DFT results

Formula	Space group	Case	Functional	Remark	Formation energy [eV]
tetragonal Zn4RbAs3	P4/mmm	neutral hydrogen interstitial defect, relative to the pure elements, supercell of 32 atoms	WC	doubtful: it includes the strain energy of another functional's geometry	0.7
tetragonal GaIn2As3	I-4m2	neutral gallium antisite on the indium site, relative to the pure elements, supercell of 30 atoms	PET-OMAD-S (machine-learned potential)	-	-0.2
monoclinic Si5GeN8	Pm	neutral germanium antisite on the silicon site (site 2 of 5), relative to the pure elements, supercell of 42 atoms	PBEsol	doubtful: it includes the strain energy of another functional's geometry	2.7
tetragonal HfO2	-	neutral vacant oxygen site, biaxially strained by +2.25% in the (001) plane, supercell of 24 atoms, hafnium-rich	LDA	-	1.0
tetragonal TiN	I4/mmm	neutral vacant nitrogen site, biaxially strained by +3.6% in the (001) plane, supercell of 32 atoms, titanium-rich	PET-OMat-S (machine-learned potential)	-	-0.8
trigonal Ga2AlIn3P3As3	P31m	neutral indium antisite on the phosphorus site, relative to the pure elements, supercell of 36 atoms	PBE	-	2.3
W5Ge3	P63/mcm	neutral W-on-Ge antisite, 32-atom cell, Ge-rich	PBE	doubtful: it includes the strain energy of another functional's geometry	-0.4
marcasite-type RuSb2	Pnnm	neutral vacant ruthenium site, 24-atom host supercell, Sb-rich regime	PBEsol	-	1.1